First-principles data

| Compound | Symmetry | Case | Method | Remark | Result |
|---|---|---|---|---|---|
| Si at the Σ5 (210)[001] symmetric tilt grain boundary in bcc W | - | substituting for W, 1.11 solute atoms per nm² | r2SCAN + Landauer transport | this method missed its lab check on pure metals' clean boundaries; the functionals differ widely on the added resistance; may not be converged | RA_doped − RA_clean 0.060 fΩ m²; area-specific resistance 1.47 fΩ m²; mean probability of electron backscattering at the interface 55.7 %; Landauer G/A 0.3778 ×10¹⁵ S/m² |
| Al₂O₃/Si(001) stack | - | Al atom (bonded to 4 O at 1.72 to 1.90 Å; 3.2 Å from the defect's centre; 5.9 Å into the amorphous Al2O3 from the other interface) at an O vacancy (charge +2; 6.7 Å into the amorphous Al2O3 from the interface) in a stack | r2SCAN ΔSCF on HSE06 geometries | atoms' shifts narrowly missed their lab check; one small model of the interface; includes a wider rearrangement of the stack; atoms move off their sites; a final state kept from drawing electrons into an empty level; the frozen core made Al's shifts 12% off in test molecules | E_B − ⟨E_B⟩ for Al 2p (average taken inside the amorphous Al₂O₃ without the defect) 0.85 eV |
| SiH3N(CH3)2 adsorbed on Ni-terminated δ-Ni2Si(100) (axes b < a < c) precovered with 5.7 Cl per nm² | - | 1.05 nm² cell | rev-vdW-DF2 | the layer rearranges into a higher form than its reference, and a lower one may exist; it may split as it lands | d(Si_ads–Ni_surf), shortest 2.27 Å; d(H_ads–Ni_surf), shortest 1.54 Å; r_max(C–N), adsorbate-internal bonds 1.46 Å; r(N–Si) within the adsorbate 1.71 Å; r_max(Si–H), adsorbate-internal bonds 1.87 Å |
| hexagonal gallium(III) nitride | - | In replacing Ga adjacent to Mn replacing Ga, charge -1, spin 5/2, about Cs symmetry, nucleus: N with 2 Ga at 1.88 to 1.89 Å, 1 Mn at 2.06 Å and 1 In at 2.08 Å, 2.06 Å from the atom with the most spin | HSE06 | - | isotropic part of the nitrogen-14 hyperfine tensor 1.51 MHz; nitrogen-14 anisotropic hyperfine parameter (A∥ − a)/2 0.32 MHz; quadrupolar coupling constant C_Q for nitrogen-14 -1.42 MHz; asymmetry parameter η 0.02; integrated spin magnetization in the atom's Voronoi volume 0.071 electrons; PAW-sphere s spin population of the atom 0.002 electrons |
| bixbyite indium sesquioxide | - | vacant In site adjacent to an interstitial F atom, In site, CN = 6 (O), d_avg = 2.19 Å, M = 2 μB (q = 0), 1 μB (q = -1) | HISS | the same atoms are lower as another defect; one charge is never the lowest (negative U); the host also self-traps holes; such values missed their lab check | emission linewidth at 0 K for hole capture by the -1 charge state 0.52 eV |
| parallel bilayer GaSe sliding from the AbbA BccB to the AbbA CaaC configuration | - | -2% equibiaxial strain, bottom-up stacking notation, uppercase anions | r2SCAN+rVV10 | not checked against measurements | 2D elastic coefficient C11 for an individual layer 94.5 N/m; 2D elastic coefficient C12 for an individual layer 26.3 N/m |
| A-type lanthanum(III) oxide | - | Fe replacing La, charge 0, spin 5/2, about C3v symmetry, nucleus: Fe with 4 O at 1.90 to 1.93 Å, part of the defect and with the most spin | HSE06 | - | integrated spin magnetization in the atom's Voronoi volume 4.191 electrons; PAW-sphere s spin population of the atom 0.018 electrons; PAW-sphere p spin population of the atom 0.057 electrons; atomic d spin population ρ_d (PAW sphere) 4.036 electrons |
| bare Ni(111) | - | surface Ni atom (bonded to 9 Ni, and to Cl and Mo of the adsorbate; 0.1 Å above the adsorbate-free surface's top heavy atom; one of 2 alike) beside the adsorbed product of the step MoCl5 → MoCl4* + Cl*, coverage 1.20 per nm² | r2SCAN on r2SCAN+rVV10 geometries | the product may have lower forms | net Bader charge of the nickel atom in the ground state 0.11 e; final-state partial charge on Ni from Bader analysis, including the charge of the core hole 0.24 e; Ni local magnetic moment (spin part, ground state) 0.77 Bohr magnetons; local spin moment m_s(Ni) with the core hole present -0.03 Bohr magnetons |
| gaseous WO2I | - | name: iododioxotungsten | binary-encounter-Bethe (BEB) theory on G0W0 levels//ωB97X-D3(BJ) | not checked against measurements | total electron ionization cross section at 10 eV 0.0219 Å²; total electron ionization cross section at 12 eV 0.469 Å²; total electron ionization cross section at 15 eV 2.18 Å²; total electron ionization cross section at 20 eV 5.19 Å²; total electron ionization cross section at 30 eV 8.97 Å²; total electron ionization cross section at 50 eV 11.9 Å² |
| orthorhombic zirconium oxide (ZrO₂) | Pca2₁, orthorhombic | polar orthorhombic, axes b < c < a, shear on the (001) plane along [010], other stress components relaxed | r2SCAN | - | lowest Christoffel eigenvalue ρv² over all propagation directions at 9.6% shear strain 7.9 GPa |
| bare (101̄0) surface of AlN | - | ordered monolayer of the carboxylic acid C12H24O2 (R-COOH → RCOO* + H*, R = undecyl, H* on a surface anion), Γ = 4.32 molecules nm⁻², 2/cell | r2SCAN+rVV10 on rev-vdW-DF2 geometries | not checked against measurements | reaction energy per molecule relative to the uncoated surface and gas-phase molecules (negative = favorable) -4.98 eV |
| single Y interstitial in amorphous SiO₂ containing one OH group for every six Si atoms | - | q = +1, cell-to-cell mean | r2SCAN+rVV10 on r2SCAN geometries | not checked against measurements; the glass is a bond-switching model; a lower path may be missing; a saddle is unconfirmed | migration barrier over 10 Å from the lowest-energy site 3.98 eV |
| reaction Cu(acac)2* → Cu(CH3C(O)CHC(CH2)O)(acac)* + H* on Al-terminated θ-CuAl2(001) precovered with 16.4 H per nm² | - | 1.83 nm² cell, acac: acetylacetonate | optB88-vdW//rev-vdW-DF2 | the same calculation in rev-vdW-DF2 missed its lab check on clean surfaces' barriers; the barrier may be too high, as the path starts above the reactants' lowest state; the surface itself rearranges; the layer rearranges into a higher form than its reference, and a lower one may exist; may include a further rebuilding of the surface; the clean surface was searched harder than the layer; it binds differently on the clean surface | transition-state energy relative to that on the clean surface, both referenced to the gas phase 1.09 eV |
| Al(N(CH₃)₂)_ads + H_ads → Al_ads + HN(CH₃)₂_ads on a RuAl(110) slab with a mixed Al/Ru top layer | - | - | harmonic transition-state theory on rev-vdW-DF2 | this method missed its lab check on barriers; the saddle is only one stage's, and another may be higher; DFT didn't follow the whole path | log10 of the forward rate constant in s⁻¹ at 200 °C, per site at unit coverages -0.8; log10 of the forward rate constant in s⁻¹ at 300 °C, per site at unit coverages 1.5; log10 of the forward rate constant in s⁻¹ at 400 °C, per site at unit coverages 3.1; log10 of the backward rate constant in site⁻¹ s⁻¹ at 300 °C and unit coverages 7.0 |
| nitrided SiO2 on the polar faces of 4H-SiC | - | O atom (bonded to 3 Si at 1.75 to 1.76 Å; 4.2 Å from the defect's centre; 3.1 Å into the amorphous SiO2 from the interface at the Si face (0001) of 4H-SiC) at an O vacancy (charge +1; spin moment 1 μB; 5.4 Å into the amorphous SiO2 from the interface at the C face (000-1) of 4H-SiC) in a stack | PBEsol ΔSCF on HSE06 geometries | atoms' shifts narrowly missed their lab check; one small model of the interface; the carrier is trapped on other atoms nearby; not converged with the cell's size | initial-state part of ΔE_B(O 1s) w.r.t. the mean E_B of interior sites in amorphous SiO₂ with the defect absent 2.33 eV |
| alpha-aluminium oxide | R3̄c, rhombohedral | Ge replacing Al, total magnetic moment 1 μB for q = 0 and 0 μB for q = -1 | r2SCAN | one charge is never the lowest (negative U); such values missed their lab check | emission linewidth at 0 K for hole capture by the -1 charge state 0.72 eV |